First-principles data

Compound, Symmetry, System, Method, Remark, Result
unsupported (001) nanosheet comprising 6 cationic layers of m-ZrO2 (P21/c), -, "unpassivated slab, 2×1 in-plane supercell, 1 Y in place of Zr and 1 H interstitial per 54 Å², dopants in the second cation plane", r2SCAN+rVV10, not checked against measurements, solution energy (taking up bixbyite Y2O3 and H2O and giving off monoclinic ZrO2) -0.804 eV per Y; change on doping in the vacuum-level step (face near the dopants minus far face) -0.30 eV
CH3NCH adsorbed on Al-terminated Ni2Al3(10-11), -, -, rev-vdW-DF2, -, shortest bond from adsorbate C to surface Al 2.00 Å; shortest bond from adsorbate N to surface Al 1.95 Å; C-H bond length within the adsorbate 1.10 Å; longest C-N bond length within the adsorbate 1.50 Å
the reaction SiHCl3* → SiHCl2* + Cl* on Co/Si-terminated CoSi(100) precovered with 1.9 (Cp) per nm², -, 1.56 nm² cell, rev-vdW-DF2, DFT didn't follow the whole path, Cl-Si distance in the transition state (breaking bond) 2.15 Å; magnitude of the transition state's imaginary frequency (rigid slab) 110 cm-1; net Bader charge on the adsorbate in the transition state -0.17 e; zero-point correction to the forward barrier -0.03 eV
GaSb, F-43m, "interstitial F at the Sb core of the 30° Shockley partial, Burgers vector 1/6⟨112⟩, line along ⟨110⟩, glide plane (111), core structure: glide set, with its core atoms paired along the line, one defect per 17.3 Å of line", HSE06 on r2SCAN geometries, "the same calculation in r2SCAN missed its lab check in Si; includes the potential of a charged line, which depends on the cell; an electronic state is unsure", "binding energy to the dislocation (positive if they attract, Fermi level 0.1 eV above the valence band) 0.76 eV; binding energy to the dislocation (positive if they attract, Fermi level 0.65 eV above the valence band) 0.84 eV"